First-principles data

At the r2SCAN+rVV10 level, ZnSnSbP (Cc) shows a mean phonon frequency (Zn) of 145 cm-1, a mean phonon frequency (Sn) of 132 cm-1, a mean phonon frequency (Sb) of 126 cm-1 and a mean phonon frequency (P) of 286 cm-1. At the r2SCAN meta-GGA level, AgCuHgSnS4 (I-4) shows a mean phonon frequency (Ag) of 68 cm-1, a mean phonon frequency (Cu) of 114 cm-1, a mean phonon frequency (Hg) of 53 cm-1, a mean phonon frequency (Sn) of 138 cm-1 and a mean phonon frequency (S) of 246 cm-1. According to r2SCAN+rVV10, Cs3In2Br9 (P63/mmc) has a mean phonon frequency (Cs) of 48 cm-1, a mean phonon frequency (In) of 125 cm-1 and a mean phonon frequency (Br) of 96 cm-1. According to r2SCAN+U, MgTi2VO6 (R3) has a mean phonon frequency (Mg) of 333 cm-1, a mean phonon frequency (Ti) of 308 cm-1, a mean phonon frequency (V) of 264 cm-1 and a mean phonon frequency (O) of 439 cm-1. According to r2SCAN+rVV10, SrCaMgBi2 (Cmc21) has a mean phonon frequency (Sr) of 90 cm-1, a mean phonon frequency (Ca) of 159 cm-1, a mean phonon frequency (Mg) of 211 cm-1 and a mean phonon frequency (Bi) of 72 cm-1. According to r2SCAN meta-GGA, KLa2NbO6 (C2/m) has a mean phonon frequency (K) of 142 cm-1, a mean phonon frequency (La) of 139 cm-1, a mean phonon frequency (Nb) of 272 cm-1 and a mean phonon frequency (O) of 389 cm-1. At the r2SCAN+U level, CrSnO4 (C2/m) shows a mean phonon frequency of 399 cm-1, a Debye temperature of the mean phonon frequency of 765 K, a widest phonon gap of 0 cm-1, a zero point energy of 74.2 meV/atom and an isochoric specific heat at 298 K of 0.464 J/(g K). According to r2SCAN+rVV10, MgSnAsP (Cc) has a mean phonon frequency (Mg) of 246 cm-1, a mean phonon frequency (Sn) of 135 cm-1, a mean phonon frequency (As) of 162 cm-1 and a mean phonon frequency (P) of 273 cm-1. According to r2SCAN meta-GGA, BaTe3O7 (P2_1/c) has a mean phonon frequency (Ba) of 77 cm-1, a mean phonon frequency (Te) of 179 cm-1 and a mean phonon frequency (O) of 405 cm-1. At the r2SCAN meta-GGA level, AlF3 (aluminium fluoride) (Im-3) shows a mean phonon frequency (Al) of 467 cm-1 and a mean phonon frequency (F) of 359 cm-1. At the r2SCAN+rVV10 level, CoTeSe2 (P2_1/m) shows a mean phonon frequency (Co) of 205 cm-1, a mean phonon frequency (Te) of 89 cm-1 and a mean phonon frequency (Se) of 153 cm-1. At the r2SCAN meta-GGA level, CrB-type YGe shows a mean phonon frequency (Y) of 147 cm-1 and a mean phonon frequency (Ge) of 149 cm-1. At the r2SCAN+rVV10 level, SnF4 (tin(IV) fluoride) (I4/mmm) shows a mean phonon frequency (Sn) of 217 cm-1 and a mean phonon frequency (F) of 310 cm-1. According to r2SCAN meta-GGA, 2H-AgGaO2 (P63/mmc) has a mean phonon frequency (Ag) of 126 cm-1, a mean phonon frequency (Ga) of 234 cm-1 and a mean phonon frequency (O) of 470 cm-1. At the r2SCAN+rVV10 level, Ba4OBr6 (P6_3mc) shows a mean phonon frequency (Ba) of 89 cm-1, a mean phonon frequency (O) of 307 cm-1 and a mean phonon frequency (Br) of 89 cm-1. According to r2SCAN meta-GGA, Hf2N2S (Immm) has a mean phonon frequency (Hf) of 151 cm-1, a mean phonon frequency (N) of 559 cm-1 and a mean phonon frequency (S) of 224 cm-1. At the r2SCAN+rVV10 level, Mn2VS6 (C2/m) shows a mean phonon frequency (Mn) of 228 cm-1, a mean phonon frequency (V) of 165 cm-1 and a mean phonon frequency (S) of 260 cm-1. At the r2SCAN meta-GGA level, V3S (I-42m) shows a mean phonon frequency (V) of 237 cm-1 and a mean phonon frequency (S) of 328 cm-1. At the r2SCAN meta-GGA level, VFe (Pm-3m) shows a mean phonon frequency (V) of 229 cm-1 and a mean phonon frequency (Fe) of 187 cm-1. According to r2SCAN meta-GGA, BaMgPF (P4/nmm) has a mean phonon frequency (Ba) of 95 cm-1, a mean phonon frequency (Mg) of 258 cm-1, a mean phonon frequency (P) of 231 cm-1 and a mean phonon frequency (F) of 226 cm-1. At the r2SCAN+rVV10 level, anti-K2NiF4-type K4OBr2 shows a mean phonon frequency (K) of 110 cm-1, a mean phonon frequency (O) of 291 cm-1 and a mean phonon frequency (Br) of 65 cm-1. According to r2SCAN meta-GGA, MgB4O7 (magnesium tetraborate) (Cmcm) has a mean phonon frequency (Mg) of 324 cm-1, a mean phonon frequency (B) of 847 cm-1 and a mean phonon frequency (O) of 618 cm-1. According to r2SCAN meta-GGA, CdSeO4·H2O (P21/c) has a mean phonon frequency (Cd) of 115 cm-1, a mean phonon frequency (H) of 1695 cm-1, a mean phonon frequency (Se) of 333 cm-1 and a mean phonon frequency (O) of 438 cm-1. According to r2SCAN meta-GGA, La2O2(O2) (C2/m) has a mean phonon frequency (La) of 144 cm-1 and a mean phonon frequency (O) of 352 cm-1.